Crystal & Symmetry & Functional & Remark & Result \\
\hline
2H delafossite CuGaO$_{2}$ & - & MACE-MPA-0 (machine-learned potential) & doubtful: it includes the strain energy of another functional's geometry & energy relative to the P3m1 structure -312.5 meV/atom \\
HgMgS2 & P63mc & LDA & - & volume 23.8 Å³ per atom \\